1. Ca3SiO (space group Imma), ε_biax = +1% in the (001) plane: HSE06 hybrid DFT longest distance from Ca to its first shell of neighbours 2.385 Å, strain normal to the (001) plane -0.439 %
2. SrCaGe2Se4 (space group P2/m), ε_biax = +2.4% in the (001) plane: r2SCAN meta-GGA longest distance from Ca to its first shell of neighbours 3.014 Å, strain normal to the (001) plane -2.084 %
3. Ca2N2S (space group C2/c), [010] axis strained uniaxially by +0.8%: r2SCAN meta-GGA longest distance from Ca to its first shell of neighbours 2.918 Å, mean transverse strain -0.169 %
4. calcium oxide (CaO2) (space group Pna21), ε_biax = -2% in the (001) plane: r2SCAN meta-GGA longest distance from Ca to its first shell of neighbours 2.461 Å, strain normal to the (001) plane 1.935 %
5. calcium molybdenum oxide (CaMo2O5) (space group P21/m), ε_biax = -1.5% in the (100) plane: r2SCAN meta-GGA longest distance from Ca to its first shell of neighbours 2.396 Å, strain normal to the (100) plane 1.537 %
6. intermetallic Ca2RhNiZn (space group Imm2), at 6 GPa: r2SCAN meta-GGA longest distance from Ca to its first shell of neighbours 3.439 Å, change in volume -6.861 %
7. Ca2RhCuGa (space group Imm2), at 1 GPa: r2SCAN meta-GGA longest distance from Ca to its first shell of neighbours 3.555 Å, change in volume -1.490 %
8. intermetallic CaScZn4 (space group Pmmm), ε_biax = +1% in the (001) plane: r2SCAN meta-GGA longest distance from Ca to its first shell of neighbours 3.372 Å, strain normal to the (001) plane -0.518 %
9. CaO3 (space group Aea2): r2SCAN meta-GGA longest distance from Ca to its first shell of neighbours 3.045 Å
10. Li2CaMgBr4Cl2 (space group P1), [010] axis strained uniaxially by +1%: r2SCAN meta-GGA longest distance from Ca to its first shell of neighbours 2.932 Å, mean transverse strain -0.283 %
11. calcium aluminum arsenide (Ca3Al2As4) (space group C2/c), ε_biax = +1.2% in the (010) plane: HSE06 hybrid DFT longest distance from Ca to its first shell of neighbours 3.784 Å, strain normal to the (010) plane -0.550 %
12. CaGeO3 perovskite (space group Pnma): r2SCAN meta-GGA longest distance from Ca to its first shell of neighbours 2.600 Å
13. Ca4PCl5 (space group C2/m), [100] axis strained uniaxially by -1%: r2SCAN meta-GGA longest distance from Ca to its first shell of neighbours 2.908 Å, mean transverse strain 0.195 %
14. calcium magnesium nitride (Ca2MgN2) (space group C2/m), ε_biax = -1% in the (001) plane: HSE06 hybrid DFT longest distance from Ca to its first shell of neighbours 3.033 Å, strain normal to the (001) plane 0.693 %
15. barium calcium telluride (Ba3CaTe4) (space group Cmmm), ε_biax = -2% in the (001) plane: r2SCAN meta-GGA longest distance from Ca to its first shell of neighbours 3.341 Å, strain normal to the (001) plane 1.512 %
16. CaMgTl2BrCl5 (space group P1): DFT (PBEsol) longest distance from Ca to its first shell of neighbours 2.852 Å
17. intermetallic Ca2MgPd2 (space group Immm), ε_biax = +2.4% in the (001) plane: r2SCAN meta-GGA longest distance from Ca to its first shell of neighbours 3.843 Å, strain normal to the (001) plane -2.100 %
18. Sr3Ca3GeO8 (space group C2/m), +3% biaxial strain in the (001) plane: r2SCAN meta-GGA longest distance from Ca to its first shell of neighbours 2.535 Å, strain normal to the (001) plane -1.586 %